First-principles data

| formula | symmetry | functional | remark | mixing energy relative to Fe and Mn in the P6/mmm structure [meV atom⁻¹] |
|---|---|---|---|---|
| MnFe₅ | P6/mmm, No. 191 | HSE06 | doubtful: the cell and its end members may not have kept one structure | 1642 |